| Crystal | System | Functional | Remark | Result |
|---|---|---|---|---|
| an O vacancy with added NH near the interface of amorphous SiO2 on amorphous InGaZnO4 (model 2) | 0.5 Å into the amorphous InGaZnO4 from interface 1 | HSE | one site in one model; a metastable level; the glass itself may hold the carrier; the passivant doesn't stay bonded at the defect; includes a wider rearrangement of the stack; this method missed its lab check | ε(+3/+2) − E_VBM, a-InGaZnO4 0.95 eV; ε(+2/+1) − E_VBM, a-InGaZnO4 0.37 eV |
| interstitial oxygen near the interface between amorphous Al2O3 and the underlying amorphous InGaZnO4 | 0.8 Å into the amorphous InGaZnO4 from interface 1, bonded to 1 O at charge +2, bonded to 1 Al + 1 Ga + 1 Zn at charge -2 | HSE | one site in one model; includes a wider rearrangement of the stack; the defect moves or rebonds away from this site; not converged with the cell's size; this method missed its lab check | ε(+1/-2) − E_VBM, a-InGaZnO4 1.44 eV; E_CBM(a-InGaZnO4) − ε(+1/-2) 1.19 eV; ε(+1/-2) − E_VBM, a-Al2O3 1.04 eV; E_CBM(a-Al2O3) − ε(+1/-2) 4.40 eV |